DFT (r2SCAN) run on random substitutional bcc W0.25Mo0.75 alloy at the midpoint of the (110) GSFE curve for slip vector 1/2[1-11], without solute segregation (remark: not checked against measurements) finished: GSFE = 1661 mJ/m²
r2SCAN+rVV10 run on ZrO2 in the polar orthorhombic Pca2_1 structure with Sc replacing 6.25% of the cations and O vacancies on 1.56% (compensating) and 1.56% (uncompensated) of the O sites, fully relaxed, one Zr30Sc2O62 SQS, uniform switching through the tetragonal P4_2/nmc structure finished: mean distance moved by the anions relative to the cations = 0.551 angstrom, effective charge per anion over the polarization reversal path = -1.97 e